Simulation summary

At the DFT (r2SCAN) level, InV3O9 in No. 188 shows a ΔEf of -2.36 eV/atom.
According to r2SCAN+rVV10, Ba2Bi3TaO12 in No. 162 has a magnetization M of 0.00 μ_B/atom.
At the r2SCAN+rVV10 level, AgGa5Se8 in No. 81 shows a ΔEf of -0.62 eV/atom.
At the DFT (r2SCAN) level, CoSi4 in No. 123 shows a magnetization M of 0.00 μ_B/atom.
At the DFT (r2SCAN) level, CsCa2SmCu8Si6As2 in No. 123 shows a crystal density of 5.49 g/cm³, a ΔE vs. competing phases of 79 meV/atom and an electronic density of states at the Fermi level N(EF) of 0.35 per eV per atom.
At the DFT (r2SCAN) level, Ta5CuAu3 in No. 107 shows a ΔEf of -0.09 eV/atom.
At the DFT (r2SCAN) level, a (21-30)-oriented beta-Be3N2 surface shows a specific surface energy of 1.81 J/m^2.
At the DFT (r2SCAN) level, Ru3Pt2 in P63/mmc shows a bulk modulus K of 301 GPa.
According to r2SCAN+rVV10, MgAl2ON2HF in No. 164 has a magnetization M of 0.00 μ_B/atom.
According to the study of a defect (r2SCAN+rVV10, against HSE06's band edges), a Cl_i center in MgAl2SiO6 in No. 146 has a defect formation energy at mid-gap under the most favorable growth conditions of 10.26 eV and an E_f(Cl_i) at EF = E_VBM + Eg/2 with μ_Cl at its elemental value of 9.06 eV.
At the DFT (r2SCAN) level, Mg3Zn16AlO(OH)20F19 in No. 1 shows a volume per atom of 8.8 Å3/atom.
According to hybrid DFT (HSE06), TlLa11Nb4O28 in No. 1 has a volume per atom of 15.1 Å3/atom.
At the DFT (r2SCAN) level, the (001) surface of orthorhombic CaHfO3 in Pnma shows an IP of 6.14 eV.
According to DFT (r2SCAN), a (1 0 0)-oriented CuAg3Zn2 surface in No. 12 has a specific surface energy of 1.12 J/m^2.
At the r2SCAN+rVV10 level, OsGa2 in Fddd shows a magnetization M of 0.00 μ_B/atom.
According to DFT (r2SCAN), PtGeSe in No. 198 has a crystal density of 10.34 g/cm³, a ΔE vs. competing phases of 22 meV/atom and an atomisation energy per atom of 4.62 eV/atom. In the lab, PtGeSe (orthorhombic, Pca21) shows a density of 10.52 g/cm³ (X-ray density).
According to DFT (r2SCAN), Be13C5N2 in No. 123 has a volume per atom of 7.3 Å3/atom.
At the r2SCAN+rVV10 level, K2Hf(PO4)2 in No. 147 shows a magnetization M of 0.00 μ_B/atom.
At the DFT (r2SCAN) level, Ca2SnGe3O9 in P-1 shows a bulk modulus K of 58 GPa.
At the r2SCAN+rVV10 level, Ru2SnTe in No. 31 shows a crystal density of 10.13 g/cm³, a ΔE vs. competing phases of 184 meV/atom, an atomisation energy per atom of 4.89 eV/atom and an electronic density of states at the Fermi level N(EF) of 0.57 per eV per atom.
At the DFT (r2SCAN) level, TlY2BiO7 in No. 2 shows a bulk modulus K of 147 GPa.
According to DFT (r2SCAN), a (10-10)-oriented Ce3CdAlS7 surface in No. 173 (remark: on (10−10), C next to Cd, H to S) has a r2SCAN final-state (FS) energy of CH4 split into neighbouring adsorbates of 0.87 eV.
According to DFT (r2SCAN), a (2 1 0)-oriented BaPd2Sn surface in No. 62 has a specific surface energy of 0.76 J/m^2.
According to DFT-PBEsol, Ni2Ge in No. 189 has a crystal density of 9.10 g/cm³, a ΔE vs. competing phases of 7 meV/atom and an electronic density of states at the Fermi level N(EF) of 0.34 per eV per atom.
According to hybrid DFT (HSE06), Lu2Sn2O7 in No. 227 has a calculated minimum direct band gap of 4.40 eV.
At the r2SCAN+rVV10 level, KYNb2Cl12 in No. 124 shows a ΔEf of -1.87 eV/atom.
According to DFT (r2SCAN), a (1 1 -1)-oriented MgHfNb6O11 surface in No. 11 has a specific surface energy of 1.40 J/m^2.
According to DFT (r2SCAN), Na5In2Ga3O10 in No. 12 has a crystal density of 5.35 g/cm³, a ΔE vs. competing phases of 35 meV/atom and an atomisation energy per atom of 4.31 eV/atom.
At the DFT (r2SCAN) level, the (010) surface of Ag20Bi3TcOF31 in Cm (remark: perhaps lowered by a distortion) shows a specific surface energy of 0.61 J/m^2.
At the DFT (r2SCAN) level, YCu2ScS4 in No. 10 shows a magnetization M of 0.00 μ_B/atom.
At the r2SCAN+rVV10, against HSE06's band edges level, a Cd_In center in ordered In0.5Al0.5S in No. 186 shows a donor ionization energy of 0.86 eV, an acceptor transition level of the dopant relative to the valence-band maximum of 1.13 eV and an ionisation energy of the defect's deepest level with respect to the closer band edge of 0.86 eV.
At the DFT (r2SCAN) level, ordered Ge0.75Si2.25N4 in No. 174 shows a shear modulus G of 119 GPa and a modulus of elasticity in tension of 306 GPa.